DFT results

GGA-PBEsol gives a boron substitutional on carbon (B<sub>C</sub>) (site 1 of 3) in C<sub>5</sub>Hf<sub>4</sub>Zr (R-3m) (20% B substitution) an electronic DOS in a window of about ±0.4 eV centered on the Fermi energy of 0.178 states/eV per atom. revTPSS gives a neutral carbon vacancy defect (Vac<sub>C</sub>) in CGe<sub>7</sub> (P3m1) (supercell of 32 atoms) an electronic DOS in a window of about ±0.4 eV centered on the Fermi energy of 0.193 states/eV per atom. GGA-PBE predicts that a neutral arsenic vacancy defect (Vac<sub>As</sub>) in AsFe<sub>2</sub>Li<sub>2</sub>P (P4mm) (supercell of 24 atoms) has an electronic DOS in a window of about ±0.4 eV centered on the Fermi energy of 0.517 states/eV per atom, a spin polarisation near the Fermi level of -20.52 %, a total spin moment per cell of 5.262 μ_B and a highest spin moment of any atom of 1.836 μ_B. GGA-PBEsol gives BaP<sub>2</sub>Zn<sub>2</sub> (I4/mmm) an electronic DOS in a window of about ±0.4 eV centered on the Fermi energy of 0.091 states/eV per atom.